Calculated properties

CCSD(T) with measured sublimation enthalpies run on reaction MoO2(acac)2(g) + 7/4 CO(g) → Mo(s) + 7/4 CH3CHCHC(CH3)O(g) + 3 CO2(g), acac: acetylacetonate finished: heat of reaction at 298 K (ΔH) = -0.22 eV